First-principles data

polar o-phase (Pca21) ZrO2 (100) film with 6 layers of metal ions and vacuum on both sides, polar axis c, 1×2 cell, bare, doped with 2 Gd for Zr and 1 O vacancy per 51 Å² cell, dopants in the outermost cation layer / one-shot HSE06 on r²SCAN+rVV10 orbitals and geometries (remark: the same calculation in r2SCAN+rVV10 missed its lab check; the doped film is only metastable; the doped film is only metastable with the dopants in the middle) / segregation energy relative to the film center (negative if favorable) -0.426 eV per Gd
polar o-phase (Pca21) Hf0.5Zr0.5O2 (001) film with 6 layers of metal ions and vacuum on both sides, polar axis c, Hf and Zr in alternate planes, 1×2 cell, with 2 × (OH⁻ added on the positive face and H⁺ added on the negative face), doped with 2 Gd for Hf and 1 O vacancy per 53 Å² cell, dopants in the outermost cation layer at the polarization's negative face / r²SCAN+rVV10 (remark: this method missed its lab check; the doped film is only metastable with the dopants in the middle) / segregation energy relative to the film center (negative if favorable) -0.603 eV per Gd